A surface Hf atom (bonded to 5 O, and to O of the adsorbate; 1.4 Å below the adsorbate-free surface's top heavy atom) beside reacted CoCp(CO)2 (turned into C7H7CoNO2 (with NH2 from the slab, on Hf)) on aminated monoclinic HfO$_{2}$(001) slab with 3.8 NH$_{2}$ and 3.8 OH per nm², both in bridge sites (0.95 nm⁻² coverage) was studied in r²SCAN ΔSCF on r²SCAN+rVV10 geometries (remark: its lab check passed, but had no case like this; the surface is metastable, as it has a lower form; its calibration, in a metal, may not carry over; other products may be lower; less sure, as electrons probably drifted into a level that the hole pulls down; less sure for a transition metal in a compound), where its E$_{B}$(Hf 4f7/2) (adsorbate-free surface E$_{vac}$ = 0, calibrated to one experimental line) equals 20.75 eV.